DFT results

Q: What does r2SCAN give for tetragonal Ba4 Nb3 O10 (I4/mmm, tetragonal)?
A: The mass per unit volume is 6.54 g/cm³, the signed distance to the hull of all other phases (positive above) is 0 meV per atom, the atomization energy per atom is 6.37 eV per atom and the DOS at EF is 0.26 per eV per atom.

Q: What does r2SCAN give for the hexagonal Au1 In1 O2(11-20) surface (P63/mmc, hexagonal)?
A: The surface formation energy is 1.0 J m-2.

Q: What does r2SCAN, harmonic give for stannite-type Cu2ZnSnS4?
A: The upper limit of the r2SCAN phonon spectrum is 358 cm-1, the softest cell-doubling zone-boundary phonon in r2SCAN (imaginary frequencies given as negative) is 58 cm-1, the upper edge divided by lower edge of the lowest-frequency gap in the r2SCAN phonon spectrum (set to 1 without a gap) is 1.43, the RMS displacement of Sn along one axis at 0 K (r2SCAN) is 0.0379 Å, the tin phonon band centre ωav (r2SCAN) is 141 cm-1 and the average force constant of the Sn atoms from the r2SCAN meta-GGA is 206 N/m.

Task: estimate the anisotropic Eliashberg theory in r2SCAN result for InTi4N3 (P63/mmc).
Answer: anisotropic Migdal–Eliashberg critical temperature Tc calculated with r²SCAN 0.0 K

Q: What does r2SCAN+U with independent particles and r2SCAN+U's gap, at long wavelengths give for monoclinic Hf1 O4 V1 (P2/c, monoclinic)?
A: The long-wavelength birefringence in the independent-particle approximation is 0.165 and the independent-particle refractive index in the long-wavelength limit is 2.45.

Measurements on Cr2WO6 (P42/mnm) find a density of 6680 kg/m³.
Q: What does r2SCAN give for inverse trirutile Cr2WO6?
A: The mass per unit volume is 6.85 g/cm³, the signed distance to the hull of all other phases (positive above) is -14 meV per atom and the atomization energy per atom is 5.95 eV per atom.

Q: What does HSE06 give for weberite-type Y3TaO7 (C2221, orthorhombic)?
A: The calculated energy band gap is 5.2 eV.

Q: What does Boltzmann equation in PET-MAD, on a structure that the potential relaxed and DFT didn't give for monoclinic As3 Cd2 Ge2 P1 (C2, monoclinic) (temperature: 300)?
A: The mean lattice thermal conductivity κL at 300 K (BTE, machine learning potential) is 7.71 W m-1 K-1, the largest eigenvalue of the κl tensor at 300 K (MLIP + BTE) is 7.96 W m-1 K-1, the lattice thermal conductivity along the least conductive direction at 300 K (BTE, machine-learned potential) is 7.38 W m-1 K-1, the ratio of maximum to minimum directional lattice thermal conductivity at 300 K from the Boltzmann transport equation with a machine learning interatomic potential is 1.08, the average isotopically pure lattice thermal conductivity at 300 K (BTE, machine-learning potential) is 7.83 W m-1 K-1 and the mean frequency-normalised phonon linewidth at 300 K from MLIP-based Boltzmann transport is 1.16 %.

Q: What does r2SCAN give for monoclinic C4 Hf5 N1 (C2/m, monoclinic)?
A: The mass per unit volume is 12.86 g/cm³, the signed distance to the hull of all other phases (positive above) is 1 meV per atom, the atomization energy per atom is 8.05 eV per atom and the DOS at EF is 0.14 per eV per atom.

Task: estimate the r2SCAN+rVV10 result for orthorhombic La4 O4 S3 (Amm2, orthorhombic).
Answer: volume 20 Å^3/atom

Q: What does r2SCAN+U give for MgTi2O4 (P41)?
A: The shear modulus of elasticity is 65 GPa and the E-modulus is 173 GPa.

Task: estimate the r2SCAN result for trigonal Lu3 S1 Sb2 (P-3m1, trigonal).
Answer: volume 25 Å^3/atom